DFT results

quartz (O2Si) in #154, gallium–hydrogen defect pair (Ga_Si–H_i), net spin moment: 1 μB for charge -1, 0 μB for charge -2, metastable defect configuration for charge -2 by HISS (remark: it has rearranged away from the named sites; one charge is never the lowest (negative U); the pair isn't bound at some charges) => offset ΔQ of the potential energy curve minima for charge states -1 and -2 7.59 amu^½ Å, largest single-atom relaxation between charge states -1 and -2 0.55 Å
monoclinic HfO2, lanthanum–hydrogen defect pair (La_Hf–H_i), net spin moment: 1 μB for charge -1, 0 μB for charge -2, metastable defect configuration for charge -1 by DD-r²SCAN (remark: one charge is never the lowest (negative U)) => offset ΔQ of the potential energy curve minima for charge states -1 and -2 4.91 amu^½ Å, largest single-atom relaxation between charge states -1 and -2 0.56 Å
Si, interstitial calcium atom, overall spin moment 1 μB when the defect charge is +1, 2 μB when it is 0 by HSE06 (remark: the spin is unsure; depends on the cell's size) => offset ΔQ of the potential energy curve minima for charge states +1 and 0 0.43 amu^½ Å, largest single-atom relaxation between charge states +1 and 0 0.04 Å
beta-N4Si3, nitrogen-site carbon, 3-coordinate N site, mean N–Si bond length 1.74 Å, spin-only moments 1 μB (charge 0) and 0 μB (charge -1), charge 0 in a higher-lying local minimum by HISS => offset ΔQ of the potential energy curve minima for charge states 0 and -1 0.91 amu^½ Å, largest single-atom relaxation between charge states 0 and -1 0.08 Å
4H-CSi, oxygen–vacancy defect pair (O_C–V_Si), on a hexagonal C lattice site and a quasi-cubic Si lattice site, total spin moment 1 μB in the -1 charge state and 0 μB in the -2 charge state by DD-r²SCAN => offset ΔQ of the potential energy curve minima for charge states -1 and -2 0.77 amu^½ Å, largest single-atom relaxation between charge states -1 and -2 0.07 Å
zinc blende Si0.5Ge0.5 in #216, silicon-site cobalt, atomically ordered alloy, net magnetization 2 μB/cell (q = -1), 3 μB/cell (q = -2) by HSE06 => offset ΔQ of the potential energy curve minima for charge states -1 and -2 1.73 amu^½ Å, largest single-atom relaxation between charge states -1 and -2 0.09 Å
GaInO4Zn in #10, gallium-site rhenium, cation-ordered structure, total magnetic moment 1 μB for q = +3 and 2 μB for q = +2 by DD-r²SCAN => offset ΔQ of the potential energy curve minima for charge states +3 and +2 2.13 amu^½ Å, largest single-atom relaxation between charge states +3 and +2 0.08 Å
beta-Ga2O3 in C2/m, Tc on Ga's site, on the Ga site with 6 O neighbours at a mean 2.00 Å, net spin 1 μB at charge +3 and 2 μB at charge +2, in a metastable form at charge +3 by r2SCAN (remark: one charge would lose its carrier to a band) => offset ΔQ of the potential energy curve minima for charge states +3 and +2 1.87 amu^½ Å, largest single-atom relaxation between charge states +3 and +2 0.12 Å
GaN, interstitial rhodium atom, overall spin moment 1 μB when the defect charge is +2, 2 μB when it is +1 by DD-r²SCAN => offset ΔQ of the potential energy curve minima for charge states +2 and +1 2.54 amu^½ Å, largest single-atom relaxation between charge states +2 and +1 0.14 Å
alpha-Al2O3 in R-3c, interstitial Ru, net spin 1 μB at charge -1 and 0 μB at charge -2 by HISS (remark: one charge is never the lowest (negative U)) => offset ΔQ of the potential energy curve minima for charge states -1 and -2 4.24 amu^½ Å, largest single-atom relaxation between charge states -1 and -2 0.38 Å
near-interface trivalent silicon (two N back bonds, one O back bond), Si4O5N2 on Si(001), 4.1 Å into the a-Si4O5N2 from interface 1 by HSE06 (remark: one site in one model; one charge is only metastable; this method missed its lab check) => total mass-weighted displacement, +1/0 3.2 amu^½ Å
monoclinic O2Zr, zirconium-site mercury, net spin moment: 0 μB for charge 0, 1 μB for charge -1, metastable defect configuration for charge 0 by DD-r²SCAN (remark: one charge is never the lowest (negative U)) => offset ΔQ of the potential energy curve minima for charge states 0 and -1 3.79 amu^½ Å, largest single-atom relaxation between charge states 0 and -1 0.29 Å